Simulation summary

Formula & Symmetry & System & Functional & Remark & Result \\
\hline
fluorine incorporated in place of oxygen in an amorphous oxide of In, Ga and Zn in the atomic ratio 1:3:2 & - & mean of the values at the individual sites & DD-PBE0 & a learned potential made the glass; not checked against measurements; a lower hop is often missed; one hop doesn't show how mobile it is; the sites that gave a value needn't be typical & minimum migration barrier for a single F hop in the +1 charge state 1.65 eV \\
homogeneous gas reaction in which SiBr₃CH₃ and Al(CH₃)₃ swap ligands to yield SiBr₂(CH₃)₂ and Al(CH₃)₂Br & - & - & r²SCAN-D4//ωB97X-D3(BJ) & not checked against measurements & ΔH‡ (298 K, singlet path, vs. separated reactants) 75.1 kJ mol⁻¹ \\
niobium disilicide & P6₂22 & Y diffusing by the vacancy mechanism, substitutional on the Nb site, paired with V_Nb & optB86b-vdW on r²SCAN geometries & the same calculation in r2SCAN missed its lab check; an upper bound & Q at fixed vacancy concentration 4.34 eV \\
Ti₂AlN & P6₃/mmc & B trapped at a vacancy of N & r²SCAN & not checked against measurements & log₁₀(N_vac/N_host) for a trapped B fraction of 0.5 at T = 100 °C -38.0; log₁₀(N_vac/N_host) for a trapped B fraction of 0.5 at T = 400 °C -21.0; log₁₀(N_vac/N_host) for a trapped B fraction of 0.5 at T = 800 °C -13.2 \\
alpha-gallium mononitride & - & Ni substitutional on Ga, charge state -1, 2 unpaired electrons, free-carrier scattering neglected, defect concentration 1 × 10²⁰ cm⁻³ & r²SCAN + T-matrix and Boltzmann transport & this method missed its lab check on dopants that give free carriers; the defect's scattering is probably a little low; leaves out scattering by the defect's spin or reorientation & 300 K lattice thermal conductivity k⊥c 127 W/(m K); κph(300 K) along c 141 W/(m K) \\
Zn–Se oxidation by Br₂(aq) in ZnSe modeled as the Zn(OH)(H₂O)₂-SeH cluster & - & microsolvated by 3 additional H2O, etchant at 1 M, multistep oxidative route, not the lowest identified & ωB97M-V/SMD//B3LYP-D4 & this method missed its lab check; rough, as a constrained structure stands in for a saddle; the vibrations don't confirm a saddle; the metal has fewer neighbors than in many solids, so may react far more easily than its film; the metal may hold too few waters; ωB97M-V's barriers on metals are below measured ones & Gibbs energy of activation at 25 °C taken as the largest increase from the reactants or any preceding minimum 12.3 kJ mol⁻¹ \\
amorphous In-Ga oxide (In:Ga = 1:1) & - & Ga atom (bonded to 4 O; 3.17 Å from the defect) at an O vacancy (charge +2; the missing O was bonded to 3 In and 1 Ga; nearest metals In at 2.4 Å, In at 2.5 Å, Ga at 2.7 Å, In at 2.7 Å and Ga at 3.2 Å) & r²SCAN & such values missed their lab check; a learned potential made the glass; the structure isn't a minimum in HSE06 & ⁷¹Ga QCC (C_Q) 10.2 MHz; electric field gradient asymmetry parameter 0.88 \\
4H-carborundum & - & Mg substitutional on Si paired with H at an interstitial site, at the k site of Si, total magnetic moment 1 μ_B for q = 0 and 0 μ_B for q = -1 & HISS & such values missed their lab check & vertical emission energy for radiative electron capture at charge state 0 2.32 eV; vertical photoionization energy for electron emission from charge state -1 3.22 eV; vertical optical emission energy, defect to valence band, charge -1 before capture 0.47 eV; vertical photoionisation energy for hole release from charge state 0 1.36 eV \\